Calculated properties

Formula & Symmetry & System & Method & Remark & Result & measured \\
\hline
La$_3$CuN$_3$ (lanthanum copper nitride) & P4/mmm & - & r2SCAN & - & lattice constant a 3.773 Å; lattice constant c 8.723 Å; density 6.985 g/cm³; mean distance to the nearest neighbour 2.239 Å & - \\
C$_{10}$H$_{10}$Br$_2$CdN$_6$O$_2$ & P$\bar{1}$ & - & rVV10 & without LO-TO splitting & highest zone-center phonon 3417 cm⁻¹ & - \\
Ti2Ni4ZnAl & P-3m1 & -3.6% uniaxial strain along [1-100] & PBEsol & - & volume 12.7 Å³ per atom & - \\
SnTe$_2$ (tin telluride) & P6$_3$mc & - & HSEsol & - & calculated band gap 0.00 eV & - \\
intermetallic ZrFeNi$_6$ & P4/mmm & - & r2SCAN+rVV10 & - & magnetic moment 0.64 μB per atom & - \\
Zn$_3$WN$_4$ (zinc tungsten nitride) & I$\bar{4}$2m & - & LDA & - & calculated smallest direct gap 2.218 eV & - \\
BeZn$_4$S$_5$ (beryllium zinc sulfide) & R3m & - & PET-OMat-S (machine-learned potential) & - & shear modulus (Hill average) 36.89 GPa; Young's modulus (Hill average) 94.81 GPa; elastic constant C11 127.0 GPa; elastic constant C12 48.34 GPa; elastic constant C13 41.08 GPa; elastic constant C33 146.9 GPa & - \\
ordered AlSe$_{0.5}$S$_{0.5}$ & - & free-standing 2D crystal, in the Ga$_2$SeS lattice & HSE06@PBE & - & calculated band gap 2.73 eV & - \\
stannite-type HgCu$_2$GeS$_4$ & - & -3% equibiaxial strain in (110), other strain components zero & HISS & - & calculated smallest direct gap 1.731 eV & unstrained HgCu2GeS4 (high-temperature orthorhombic, Pmn21): band gap = 1.6 eV \\
Fe$_3$C$_2$ (iron carbide) & Cmcm & - & SevenNet-l3i5 (machine-learned potential) & - & volume 8.6 Å³ per atom & - \\
SnPbGePAs & P1 & - & HSE06 & - & lowest optical phonon at the zone centre (negative if imaginary) 54.73 cm⁻¹ & - \\
AgSc$_4$AlSe$_8$ (silver scandium aluminum selenide) & P$\bar{4}$2m & ε_[100] = -1.2%, uniaxial & SevenNet-l3i5 (machine-learned potential) & - & volume 30.6 Å³ per atom & - \\
TlHBr2 & I4/mcm & +1.5% shear strain between [110] and [001] & LDA & - & calculated smallest direct gap 2.415 eV & - \\
Li3Ge & Fm-3m & - & RPA@PBEsol & doubtful: it includes the strain energy of another functional's geometry & formation energy -0.33 eV per atom & - \\
TlAgNaPO$_4$ & I$\bar{4}$ & in the KNaTlPO$_4$ lattice & HSE06 & - & calculated band gap 3.84 eV & - \\
Y$_4$SiGeTe$_2$ & Cmmm & - & r2SCAN & - & volume 27.3 Å³ per atom & - \\